Formula  Space group  Method  Energy above competing phases [meV/atom]
tetragonal HgZn2Be7Te10  P-4m2  r2SCAN+rVV10  25
tetragonal ordered Hf0.875Ti0.125O2  P-4m2  r2SCAN  50